{"compound": "chromium vanadium telluride CrV2Te4", "space_group": "C2/m", "method": "r2SCAN", "volume [Å³ per atom]": 24.6}